wolframite-type TaInO₄, niobium-on-indium substitution, 1 in 4 by GGA-PBEsol => total magnetization of the cell 1.968 Bohr magnetons, largest on-site spin moment 1.083 Bohr magnetons
In₃CuAu₂Y₂Ca in Cm, palladium-on-gold substitution, 1 in 6 by HSE06 hybrid DFT => average DOS within approximately ±0.4 eV of the Fermi level 0.413 states/eV per atom
MnBiSe₃ in P2₁/m, (010) surface plane, 12.7 Å film by HSE06 hybrid DFT => magnetic moment 0.69 μB/atom
wolframite-type NbScO₄ in P2/c, silver-on-scandium substitution, 1 in 4 by TASK => total magnetization of the cell 2 Bohr magnetons, largest on-site spin moment 0.770 Bohr magnetons
SnNa₂Br₄ in Cmmm by r2SCAN+rVV10 => calculated largest E_g near the Fermi energy 2.904 eV, calculated gap between the highest occupied and lowest unoccupied levels 2.904 eV
CdRb₄P₂ in R-3m by GGA-PBEsol (remark: doubtful) => ε(0) 8.6
SnZnBa in P6₃/mmc, (11-20) surface plane, 9.3 Å film by r2SCAN meta-GGA => EA 2.91 eV
Pd₂AsSe in P2₁/c, (001) surface plane, 8.5 Å film by AM05 (remark: doubtful: it includes the strain energy of another functional's geometry) => surface energy γ 0.96 J m-2
Nb₄SbSe₈ in F-43m, (001) surface plane, 15.8 Å film by vdW-DF2 => work function φ 5.07 eV
ordered In₃Te₂Se₀.₅S₁.₅ in P1 by GGA-PBEsol => average DOS within approximately ±0.4 eV of the Fermi level 0.251 states/eV per atom
Sn₇CdO₈ in P4mm, gold-on-tin substitution (site 1 of 7), 1 in 14 by optB88-vdW (remark: doubtful: it includes the strain energy of another functional's geometry) => energy of substitution 2.07 eV
ordered InP₀.₂₅As₀.₇₅ in Pmn2₁, (100) surface plane, 6.4 Å film by r2SCAN meta-GGA => surface energy γ 0.66 J m-2
Ni₂Nb in I4/mmm by AM05 => average DOS within approximately ±0.4 eV of the Fermi level 0.633 states/eV per atom
GaLiSi₂O₆ clinopyroxene in C2/c, (001) surface plane, 7.4 Å film by HISS => calculated E_g (direct) 4.939 eV
NiZr₄P in P4/mcc, platinum-on-nickel substitution, 25% Pt by GGA-PBEsol => average DOS within approximately ±0.4 eV of the Fermi level 0.894 states/eV per atom
PtPdSeS3 in Cm by PBEsol+DMFT => largest lasting magnetic moment of any d shell in the paramagnetic regime 0.000 Bohr magnetons, maximum short-time (τ = 0) d-shell moment 1.003 Bohr magnetons
ordered Nb₂BSn₀.₅Ge₀.₅ in P-6m2 by r2SCAN+SOC => calculated electronic band gap 0.00 eV
InMoO₄ in P2₁/c by GGA-PBEsol (remark: without LO-TO splitting) => highest optical phonon frequency at Γ 697 cm^-1
FeSrN₂ in P2₁/c by GGA-PBEsol => average DOS within approximately ±0.4 eV of the Fermi level 0.587 states/eV per atom, modulus of rigidity (Hill average) 30.80 GPa, VRH-averaged elastic modulus E 84.08 GPa, Poisson's ratio from the Hill-averaged bulk and shear moduli 0.365, longitudinal sound velocity v_l (polycrystalline) 5.322 km s⁻¹, aggregate shear-wave velocity V_S 2.454 km s⁻¹
MoTaSSe₃ in P3m1, arsenic-on-sulfur substitution (next to 3 Mo), 1 in 6 by HSE06+D3(BJ) => energy of substitution 1.97 eV
WPd3, (100) film, about 9 Å thick ({0001} on the underlying hexagonal axes), with Ni for the outermost Pd by GGA-PBEsol => work function φ 5.06 eV
Ba2Ga3Al4Ge in P-4m2, neutral Ga interstitial, 40-atom cell, from the pure elements by MACE-MPA-0 (machine-learned potential) => ΔE_f 1.82 eV
Na2OsRuF12 in C2 by optPBE-vdW (remark: doubtful: it includes the strain energy of another functional's geometry) => mixing energy relative to NaRuF₆ and NaOsF₆ in the P312 structure 0.062 meV/atom
Rh₈Ru in I4/mmm, (100) surface plane, 12.0 Å film by GGA-PBEsol => work function φ 4.61 eV